| crystal | symmetry | system | functional | result | measured |
|---|---|---|---|---|---|
| tetragonal Ca2ZrTiO6 | #123 | - | HSE06 | theoretical E_gap 3.17 eV | - |
| CaGe3Te4 | Pm | - | r2SCAN | hole conductivity effective mass (directional harmonic mean) 0.148 m0; median of the optical transition energies 2.197 eV | - |
| In2O3 | C2/m | +3% biaxial strain in the (001) plane | HSE06 | theoretical E_gap 2.06 eV | unstrained In2O3 (cubic, Ia-3): band gap 2.8 eV |
| orthorhombic RuCo2GeSi2 | #38 | ε_[001] = -1%, uniaxial | HSE06 | density of states within about 0.2 eV of the Fermi energy 0.197 states/eV per atom; spin polarization near the Fermi level 23.30 %; highest spin moment of any atom 1.233 μB | - |
| FeF3 | Pm-3m | spins up-up-down-down | LDA (VWN) | net magnetic moment μ 0.00 μ_B/atom | - |
| triclinic C14H14N4O4 | #2 | ε_biax = -1.5% in the (001) plane | r²SCAN+D3(BJ) | total energy per atom referenced to zero strain 0.246 meV per atom; average in-plane normal stress (+ tensile, − compressive) -0.285 GPa | - |
| triclinic C28H14Cl2N4 | #2 | - | vdW-DF2 | lowest ω_opt(Γ) (< 0 if imaginary) 47.42 cm⁻¹ | - |
| rhombohedral CuNbO3 | #148 | - | PBEsol | effective mass of electrons 2.41 m0 | - |
| hexagonal Ni3Au | #194 | using the Ni3In cell parameters | LDA (VWN) | density of states within about 0.2 eV of the Fermi energy 1.964 states/eV per atom; spin polarization near the Fermi level -77.16 %; highest spin moment of any atom 0.538 μB | - |
| trigonal SrZrTeO6 | #149 | - | r2SCAN | volume 14.9 Å³ per atom | - |
| trigonal lithium hexafluorohafnate | #162 | 3 GPa | G0W0+BSE | binding energy E_b of the lowest-energy direct exciton 3.187 eV; lowest bright exciton energy 10.02 eV; 589 nm refractive index with excitonic contributions included 1.493 | - |
| rhombohedral PtNi2Si4 | #166 | - | HSE06 | density of states within about 0.2 eV of the Fermi energy 0.218 states/eV per atom; G_H 70.72 GPa; aggregate Young's modulus Y (VRH) 187.9 GPa; elastic tensor component C11 262.5 GPa; elastic tensor component C12 181.4 GPa; elastic tensor component C13 90.42 GPa | - |
| monoclinic Au3Ni4In2 | #12 | - | vdW-DF3-opt1 | density of states within about 0.2 eV of the Fermi energy 0.512 states/eV per atom | - |
| trigonal Zn6STe5 | #156 | +3% biaxial strain parallel to (10-10), zero out-of-plane strain | GW (G0W0@PBEsol) | theoretical min. direct gap 1.067 eV | - |
| monoclinic Cu2MgSiSSe3 | #8 | using the Cu2MnSiSSe3 cell parameters | LC-ωPBE | theoretical min. direct gap 7.028 eV; median of the optical transition energies 11.80 eV | - |
| tetragonal RuCuAl3 | #107 | - | PBEsol | density of states within about 0.2 eV of the Fermi energy 0.262 states/eV per atom | - |
| tetragonal FeCo2Rh | #119 | using the FeIr2Rh cell parameters | HSE06 | density of states within about 0.2 eV of the Fermi energy 0.394 states/eV per atom; spin polarization near the Fermi level -45.26 %; highest spin moment of any atom 3.499 μB | - |
| monoclinic NbRu3O8 | #12 | 10 GPa | PBEsol | density of states within about 0.4 eV of the Fermi energy 0.679 states/eV per atom | - |
| Y4PdAu2Zn | R-3m | - | r2SCAN | density of states within about 0.2 eV of the Fermi energy 0.533 states/eV per atom; G_H 34.51 GPa; aggregate Young's modulus Y (VRH) 91.51 GPa; elastic tensor component C11 133.3 GPa; elastic tensor component C12 66.87 GPa; elastic tensor component C13 62.30 GPa | - |
| tetragonal NaGaS2 | #122 | - | r2SCAN | formation energy from the elements -1.14 eV atom⁻¹ | - |
| tetragonal Hf2Fe2Ir2AlGa | #115 | - | r2SCAN | theoretical E_gap 0.30 eV | - |
| CaLa3Ni2Si2 | P1 | on the lattice of CaLa3Pt2Si2 | r2SCAN | density of states within about 0.4 eV of the Fermi energy 0.805 states/eV per atom | - |
| rhombohedral BaNi2Si | #160 | - | HSE06 | volume 20.2 Å³ per atom | - |
| cubic DyCuPb | #216 | - | PBEsol+SOC | theoretical E_gap 0.00 eV | - |